[harmonic transition-state theory on optB88-vdW//rev-vdW-DF2] CH3CH(CH3)OH(a) → CH3CH(CH3)O(a) + H(a) on the Ir(111) surface with a preadsorbed chlorine density of 7.8 atoms/nm², 1.03 nm² cell (remark: the same calculation in rev-vdW-DF2 missed its lab check on clean surfaces' barriers; the layer rearranges into a higher form than its reference, and a lower one may exist; the barrier may be too high, as the path starts above the reactants' lowest state; the search may have missed a lower arrangement of the layer; may be too fast, as any rise to the separated fragments isn't counted): log10 of the forward rate constant in s⁻¹ (200 °C) = 0.3, log10 of the forward rate constant in s⁻¹ (300 °C) = 2.5, log10 of the forward rate constant in s⁻¹ (400 °C) = 4.1
[harmonic transition-state theory on optB88-vdW//rev-vdW-DF2] the reaction N2H4* → 2 NH2* on Rh(111) precovered with 9.9 CO per nm², 1.01 nm² cell (remark: the same calculation in rev-vdW-DF2 missed its lab check on clean surfaces' barriers): log10 of the forward rate constant in s⁻¹ (200 °C) = 3.2, log10 of the forward rate constant in s⁻¹ (300 °C) = 5.1, log10 of the forward rate constant in s⁻¹ (400 °C) = 6.4, log10 of the backward rate constant in s⁻¹ (300 °C, per site at unit coverages) = 1.5
[harmonic transition-state theory on optB88-vdW//rev-vdW-DF2] reaction Ru(EtCp)(dmpd)* + O* → Ru(dmpd)* + cyclo[C(CH2CH3)CHCH(O)CHCH]* on Ru(10-11), dmpd: 2,4-dimethylpentadienyl (remark: the same calculation in rev-vdW-DF2 missed its lab check on barriers; only an estimate, as no saddle converged): log10 of the forward rate constant in s⁻¹ (200 °C, per site at unit coverages) = -1.2, log10 of the forward rate constant in s⁻¹ (300 °C, per site at unit coverages) = 1.3, log10 of the forward rate constant in s⁻¹ (400 °C, per site at unit coverages) = 3.1, log10 of the backward rate constant in s⁻¹ (300 °C, per site at unit coverages) = -16.7